Crystal, Case, Method, Remark, Quadrupole coupling C_Q of ¹⁷O [MHz]
a-InGaZnO4 (cooling rate 3 K/ps), "O atom (bonded to 2 In, 1 Ga and 1 Zn at 1.94 to 2.35 Å), defect-free, quenched sample 5", r²SCAN with semicore states, such values missed their lab check; a learned potential made the glass, 2.41